Q: What does r²SCAN+rVV10 give for the reaction AlMe2* → AlMe* + Me* (further dissociation; following AlMe3 → AlMe2* + Me*; the grafted Al is bonded to two O of the surface) on clean monoclinic HfO2(-111) (1.31 nm² cell)?
A: The change in the cell's outward dipole (with the products adsorbed, from the surface before the step) is 0.43 e Å.

Task: estimate the ωB97M-V//ωB97X-D3(BJ) result for the gas-phase dissociative ionization e⁻ + ScH(tBu)2 → ScH(tBu)⁺ + tBu + 2 e⁻ (remark: not checked against measurements).
Answer: thermochemical threshold energy at 0 K 8.16 eV

Task: estimate the r²SCAN+rVV10 result for the band of the antisymmetric N-C stretch of CH3 bonded to N (2 modes per cell) at the reacting site after the step Hf-O-H* + Hf(NMe2)4 → Hf-O-Hf(NMe2)3* + HNMe2 (earlier: HfCl4 binds at O-H and loses Cl as HCl, then H2O replaces the grafted group's Cl with OH, releasing HCl (three times)) on (101)-oriented alpha-cristobalite SiO2 with 4.9 Q3 Si-OH surface sites per nm² (1.6 nm² cell) (remark: the product may have lower forms).
Answer: mean length of the stretching bonds 1.449 Å and Cartesian force constant between the bond's two atoms (along the bond) 20.4 eV/Å²

Q: What does r2SCAN meta-GGA give for an O atom (bonded to 2 In and 1 Ga; 2.57 Å from the defect) at interstitial H (charge -1; as H on metal; nearest metals In at 1.9 Å, In at 2.0 Å, Zn at 2.7 Å, Ga at 2.9 Å and In at 3.4 Å) in amorphous In-Ga-Zn oxide (In:Ga:Zn = 3:1:1) (remark: not checked against measurements; a learned potential made the glass; usually not the lowest form at this charge; without the cell's charged background, about 0.2 eV higher per unit of positive charge; with the core hole its sign may differ)?
A: The initial-state O 1s binding-energy shift (relative to its element's mean in the defect-free film) is -0.44 eV and the initial-state O 1s binding-energy shift (relative to the same atom without the defect) is -0.17 eV.